First-principles data

- YAu3Al3 (space group P21/m): r2SCAN meta-GGA electrons per atom (filled shells, Y 4d) 2.3, band centre from the Fermi level (filled shells, Y 4d) -2.65 eV, electrons per atom (filled shells, Au 5d) 9.6, band centre from the Fermi level (filled shells, Au 5d) -5.47 eV, electrons per atom (filled shells, Al 3p) 2.3, band centre from the Fermi level (filled shells, Al 3p) -3.72 eV